Calculated properties

| Formula | Space group | Case | experimental value | Theory | Theoretical band gap [eV] |
|---|---|---|---|---|---|
| Co₃Sr₂BaO₆ | C2 | - | - | LDA | 0.00 |
| ordered Cs₀.₅Rb₀.₅MgSb₀.₇₅As₀.₂₅ | I4mm | - | - | HSE06 | 1.64 |
| Ge₃Sn₄ | C2/m | - | - | PBEsol | 0.00 |
| C₅H₈F₄N₂O | C2/c | +0.75% biaxial strain in the (001) plane | - | rVV10 | 3.62 |
| caesium cyanide (CsCN) | Pmmn | - | - | r2SCAN | 5.38 |
| Xe | P63/mmc | -1.2% biaxial strain in the (0001) plane | unstrained Xe (solid, Fm-3m): band gap 9.28 eV (exciton absorption spectrum) | HISS | 7.85 |
| Bi₂Ni₈P | Immm | - | - | AM05 | 0.00 |
| Ni₃Hf | Pmmn | - | - | LDA | 0.00 |